Relaxed structures from a DFT study of these cases:
- Rh in place of one Si atom in the top plane of the Si-terminated PtSi(011) surface; axes b < a < c
- Rh in place of one Si atom 1.9 Å below the Si-terminated PtSi(011) surface; axes b < a < c
- Rh in place of one Si atom 3.1 Å below the Si-terminated PtSi(011) surface; axes b < a < c
- Rh in place of one Si atom 5.1 Å below the Si-terminated PtSi(011) surface; axes b < a < c

They can include metastable forms, forms that only their symmetry keeps from distorting, and reference structures, such as a clean host or a free molecule. Many lattices were held, and may come from another functional. Learned potentials proposed many of the starting structures, and made any amorphous part.

A slab (32 Pt, 1 Rh and 31 Si atoms), relaxed in rev-vdW-DF2 with the first 20 atoms held:
64
Lattice="8.9815 0 0 -1.863 8.7861 0 0 0 24.9" pbc="T T F"
Si 0.197 2.176 5.5
Si 5.962 3.749 5.5
Si 3.756 6.569 5.5
Si 0.54 8.143 5.5
Pt 2.426 1.629 6.359
Pt 6.959 1.682 6.359
Pt 5.985 6.022 6.359
Pt 1.537 6.075 6.359
Pt -0.69 4.241 6.709
Pt 3.758 4.189 6.709
Pt -1.664 8.582 6.709
Pt 2.869 8.634 6.709
Si 4.755 2.121 7.567
Si 1.539 3.695 7.567
Si -0.667 6.514 7.567
Si 5.098 8.088 7.567
Si 1.659 0.991 8.597
Si 7.425 2.565 8.597
Si 5.218 5.384 8.597
Si 2.002 6.958 8.597
Pt 8.396 0.528 9.517
Pt 2.971 4.912 9.509
Pt 7.418 4.854 9.548
Pt 3.853 0.474 9.567
Pt -0.209 7.437 9.704
Pt 5.178 3.038 9.77
Pt 0.724 3.073 9.831
Pt 4.277 7.478 9.803
Si 6.161 0.962 10.612
Si 0.744 5.365 10.626
Si 6.532 6.95 10.637
Si 2.961 2.568 10.695
Si 3.415 5.832 11.739
Si -0.159 1.416 11.799
Si 6.622 4.251 11.763
Si 1.18 8.668 11.793
Pt -1.03 8.107 12.319
Pt 4.367 3.75 12.604
Pt -0.155 3.682 12.711
Pt 3.371 8.091 12.701
Pt 6.554 1.907 12.766
Pt 1.187 6.255 12.808
Pt 5.661 6.269 12.807
Pt 2.127 1.939 12.873
Si -0.993 5.802 13.709
Si 4.341 1.48 13.793
Si 2.143 4.192 13.779
Si 5.472 8.666 13.807
Rh 7.137 7.592 14.84
Si 4.882 4.824 14.899
Si 8.065 3.132 15
Si 2.63 7.588 15.001
Pt 5.71 2.659 15.574
Pt 1.353 2.709 15.795
Pt 0.548 6.915 15.766
Si 1.257 0.317 15.949
Pt 7.15 5.118 15.885
Pt 2.672 5.201 15.865
Pt 4.746 7.102 15.85
Pt 3.555 0.902 15.985
Pt 7.877 0.994 15.962
Si 3.679 3.229 16.795
Si 0.384 4.761 16.789
Si 5.774 0.357 16.882

A slab (32 Pt, 1 Rh and 31 Si atoms), relaxed in rev-vdW-DF2 with the first 20 atoms held:
64
Lattice="8.9815 0 0 -1.863 8.7861 0 0 0 24.9" pbc="T T F"
Si 0.197 2.176 5.5
Si 5.962 3.749 5.5
Si 3.756 6.569 5.5
Si 0.54 8.143 5.5
Pt 2.426 1.629 6.359
Pt 6.959 1.682 6.359
Pt 5.985 6.022 6.359
Pt 1.537 6.075 6.359
Pt -0.69 4.241 6.709
Pt 3.758 4.189 6.709
Pt -1.664 8.582 6.709
Pt 2.869 8.634 6.709
Si 4.755 2.121 7.567
Si 1.539 3.695 7.567
Si -0.667 6.514 7.567
Si 5.098 8.088 7.567
Si 1.659 0.991 8.597
Si 7.425 2.565 8.597
Si 5.218 5.384 8.597
Si 2.002 6.958 8.597
Pt 3.866 0.477 9.527
Pt 8.397 0.529 9.525
Pt 2.984 4.918 9.515
Pt 7.405 4.857 9.552
Pt -0.215 7.426 9.715
Pt 5.203 3.039 9.802
Pt 0.717 3.079 9.796
Pt 4.29 7.479 9.817
Si 2.975 2.587 10.612
Si 0.742 5.355 10.629
Si 6.52 6.936 10.643
Si 6.17 0.959 10.657
Si 3.404 5.873 11.745
Si -0.145 1.411 11.811
Si 6.594 4.265 11.778
Si 1.188 8.679 11.759
Pt -1.034 8.014 12.348
Pt 4.369 3.82 12.643
Pt -0.196 3.715 12.684
Pt 3.383 8.161 12.68
Pt 6.586 1.888 12.831
Pt 2.132 2.005 12.75
Pt 1.199 6.269 12.807
Pt 5.659 6.359 12.881
Si 4.318 1.5 13.74
Si -1.038 5.882 13.718
Si 2.076 4.193 13.792
Si 5.837 8.665 13.841
Rh 0.873 0.43 14.746
Si 4.698 4.846 14.906
Si 2.451 7.633 14.928
Si 7.929 3.139 15.024
Pt 5.564 2.752 15.574
Pt 0.269 6.924 15.578
Pt 1.25 2.847 15.714
Pt 4.718 7.154 15.655
Pt 3.346 0.915 15.805
Pt 6.952 5.293 15.817
Pt 2.53 5.323 15.865
Pt 7.576 0.975 16.072
Si 7.048 7.734 16.221
Si 5.446 0.363 16.801
Si 3.474 3.218 16.771
Si 0.226 4.801 16.752

A slab (32 Pt, 1 Rh and 31 Si atoms), relaxed in rev-vdW-DF2 with the first 20 atoms held:
64
Lattice="8.9815 0 0 -1.863 8.7861 0 0 0 24.9" pbc="T T F"
Si 0.197 2.176 5.5
Si 5.962 3.749 5.5
Si 3.756 6.569 5.5
Si 0.54 8.143 5.5
Pt 2.426 1.629 6.359
Pt 6.959 1.682 6.359
Pt 5.985 6.022 6.359
Pt 1.537 6.075 6.359
Pt -0.69 4.241 6.709
Pt 3.758 4.189 6.709
Pt -1.664 8.582 6.709
Pt 2.869 8.634 6.709
Si 4.755 2.121 7.567
Si 1.539 3.695 7.567
Si -0.667 6.514 7.567
Si 5.098 8.088 7.567
Si 1.659 0.991 8.597
Si 7.425 2.565 8.597
Si 5.218 5.384 8.597
Si 2.002 6.958 8.597
Pt 8.389 0.529 9.52
Pt 2.964 4.894 9.49
Pt 7.411 4.85 9.503
Pt 3.84 0.46 9.586
Pt 4.304 7.454 9.737
Pt 5.18 3.018 9.8
Pt 0.731 3.072 9.81
Pt -0.221 7.444 9.756
Si 0.739 5.368 10.608
Si 6.55 6.963 10.622
Si 6.142 0.943 10.678
Si 2.975 2.55 10.71
Si -0.196 1.469 11.731
Si 6.559 4.255 11.711
Si 3.393 5.759 11.703
Si 3.15 0.027 11.976
Pt 3.506 8.006 12.407
Pt -0.211 3.805 12.575
Pt 4.352 3.766 12.627
Pt -1.031 8.171 12.554
Pt 1.944 1.975 12.841
Pt 6.637 1.951 12.808
Pt 1.192 6.288 12.792
Pt 5.741 6.322 12.807
Si 2.13 4.197 13.698
Si -1.03 5.907 13.704
Si 5.62 8.618 13.657
Rh 4.352 1.177 14.042
Si 2.448 7.677 14.698
Si 1.208 0.497 14.874
Si 7.926 3.296 14.877
Si 4.75 4.823 14.864
Pt 0.256 7.12 15.536
Pt 1.154 2.829 15.633
Pt 4.743 7.175 15.586
Pt 7.904 0.943 15.739
Pt 5.75 2.856 15.766
Pt 2.492 5.354 15.751
Pt 6.992 5.404 15.821
Si 5.466 0.52 16.185
Pt 3.084 0.923 16.394
Si 3.477 3.242 16.595
Si 0.236 4.877 16.719
Si 7.026 7.694 16.667

A slab (32 Pt, 1 Rh and 31 Si atoms), relaxed in rev-vdW-DF2 with the first 20 atoms held:
64
Lattice="8.9815 0 0 -1.863 8.7861 0 0 0 24.9" pbc="T T F"
Si 0.197 2.176 5.5
Si 5.962 3.749 5.5
Si 3.756 6.569 5.5
Si 0.54 8.143 5.5
Pt 2.426 1.629 6.359
Pt 6.959 1.682 6.359
Pt 5.985 6.022 6.359
Pt 1.537 6.075 6.359
Pt -0.69 4.241 6.709
Pt 3.758 4.189 6.709
Pt -1.664 8.582 6.709
Pt 2.869 8.634 6.709
Si 4.755 2.121 7.567
Si 1.539 3.695 7.567
Si -0.667 6.514 7.567
Si 5.098 8.088 7.567
Si 1.659 0.991 8.597
Si 7.425 2.565 8.597
Si 5.218 5.384 8.597
Si 2.002 6.958 8.597
Pt 3.973 0.494 9.284
Pt 8.38 0.558 9.537
Pt 7.405 4.839 9.512
Pt 2.924 4.93 9.489
Pt -0.26 7.446 9.718
Pt 0.777 3.074 9.846
Pt 5.137 3.063 9.811
Pt 4.329 7.448 9.773
Si 6.103 0.947 10.639
Si 0.713 5.407 10.63
Si 6.547 6.956 10.67
Si 2.953 2.311 10.814
Rh 2.976 0.146 11.729
Si 6.501 4.254 11.705
Si 3.277 5.883 11.701
Si -0.179 1.48 11.769
Pt 4.229 3.797 12.546
Pt 3.547 8.102 12.523
Pt -0.306 3.77 12.635
Pt -1.255 8.145 12.645
Pt 6.508 1.949 12.834
Pt 1.092 6.312 12.825
Pt 5.645 6.249 12.852
Pt 1.817 2.053 13.19
Si 4.185 1.36 13.381
Si 2.037 4.305 13.709
Si -1.108 5.864 13.725
Si 5.588 8.607 13.714
Si 2.395 7.615 14.741
Si 1.053 0.451 14.927
Si 7.849 3.233 14.936
Si 4.632 4.804 14.852
Pt 3.357 0.969 15.637
Pt 5.571 2.712 15.604
Pt 0.134 7.092 15.578
Pt 4.67 7.152 15.582
Pt 7.79 0.923 15.8
Pt 1.092 2.79 15.82
Pt 2.385 5.331 15.788
Pt 6.873 5.333 15.815
Si 5.514 0.395 16.646
Si 3.391 3.238 16.698
Si 6.903 7.628 16.743
Si 0.13 4.847 16.779

A slab (32 Pt, 1 Rh and 31 Si atoms), relaxed in rev-vdW-DF2 with the first 20 atoms held:
64
Lattice="8.9815 0 0 -1.863 8.7861 0 0 0 24.9" pbc="T T F"
Si 0.197 2.176 5.5
Si 5.962 3.749 5.5
Si 3.756 6.569 5.5
Si 0.54 8.143 5.5
Pt 2.426 1.629 6.359
Pt 6.959 1.682 6.359
Pt 5.985 6.022 6.359
Pt 1.537 6.075 6.359
Pt -0.69 4.241 6.709
Pt 3.758 4.189 6.709
Pt -1.664 8.582 6.709
Pt 2.869 8.634 6.709
Si 4.755 2.121 7.567
Si 1.539 3.695 7.567
Si -0.667 6.514 7.567
Si 5.098 8.088 7.567
Si 1.659 0.991 8.597
Si 7.425 2.565 8.597
Si 5.218 5.384 8.597
Si 2.002 6.958 8.597
Pt 3.894 0.516 9.487
Pt 8.388 0.538 9.542
Pt 2.955 4.885 9.493
Pt 7.407 4.866 9.501
Pt 4.293 7.446 9.732
Pt -0.206 7.467 9.719
Pt 0.717 3.073 9.774
Pt 5.174 3.058 9.787
Si 0.72 5.369 10.523
Si 6.125 0.95 10.642
Si 6.537 6.976 10.639
Si 2.961 2.464 10.652
Si 6.511 4.283 11.692
Si 3.3 5.934 11.708
Si -0.155 1.45 11.773
Pt 3.508 8.225 12.398
Pt -1.27 8.084 12.534
Pt -0.304 3.776 12.57
Pt 4.293 3.832 12.599
Pt 1.072 6.212 12.653
Pt 6.594 1.955 12.829
Pt 1.99 2.148 12.763
Pt 5.6 6.26 12.833
Si 4.344 1.601 13.712
Si 2.012 4.294 13.719
Si -1.072 5.918 13.734
Rh 1.098 8.567 13.659
Si 5.573 8.572 13.665
Si 7.911 3.22 14.857
Si 4.65 4.803 14.88
Si 1.209 0.414 15.088
Si 2.432 7.631 15.294
Pt 5.644 2.696 15.579
Pt 4.749 7.136 15.596
Pt 7.872 0.9 15.74
Pt 1.165 2.763 15.665
Pt 2.427 5.274 15.85
Pt 6.899 5.28 15.777
Pt 0.157 6.971 15.873
Pt 3.402 1.072 16.076
Si 6.924 7.583 16.733
Si 5.678 0.482 16.806
Si 0.144 4.702 16.812
Si 3.473 3.304 16.857
